Simulation summary

| Crystal | Case | Functional | Remark | Desorption energy of the gaseous product [eV] |
|---|---|---|---|---|
| OH-terminated α-cristobalite SiO₂(101) (4.9 single silanols/nm²) | etch step (*O)3Si(OH) + HF(g) + NH3(g) → (*O)2SiF(OH) + *OH + NH3(g) (HF breaking the Si-O back bond, with NH3 as the proton's relay), simulation cell with a 1.63 nm² cross-section parallel to the surface | ωB97M-V//r2SCAN+rVV10 with a CCSD(T) cluster correction | not checked against measurements; a better way to the gas may need less; the product is barely a minimum | 0.54 |